{"compound": "InLaSe2", "space_group": "Amm2, No. 38", "method": "r²SCAN+rVV10", "b-axis electron effective mass [mₑ]": 0.42, "electron effective mass me* along the a direction [mₑ]": 0.50, "conduction-band effective mass along c [mₑ]": 3.7}